transition-state theory on HSE06-D3(BJ)//r2SCAN+rVV10 gives the reaction HfCl4 → HfCl3* + Cl* at a full inhibitor layer of CF3C2H4SH (bound by CF3C2H4SH + OH* → C3H4SF3* + H2O; 3.3 per nm²) on amorphous HfO$_{2}$ film surface with an areal OH density of 6.7/nm² (cell footprint 1.19 nm², gas pressure set to 10 Pa) (remark: not checked against measurements; from a constrained structure, not a true saddle; one patch of a glass that a learned potential made; the product can fall back, so it assumes a further step that takes 1 s; the top may be a constrained point on the way into the layer; with estimated vibrations) a base-10 logarithm of the per-site net rate in s⁻¹ at 150 °C, assuming no competing reactions of -6.8, a base-10 logarithm of the per-site net rate in s⁻¹ at 250 °C, assuming no competing reactions of -6.5 and a base-10 logarithm of the per-site net rate in s⁻¹ at 350 °C, assuming no competing reactions of -7.6.